[r2SCAN meta-GGA] Fe7GaAl4 in P-3m1, (11-20) surface: E_surf = 1.90 J m-2